First-principles data

Q: What does PBEsol give for a slab cut parallel to the (111) plane of Ni (nickel) (approximately 14 Å thick, with Fe on the outermost Ni sites)?
A: The theoretical Eg is 0.00 eV.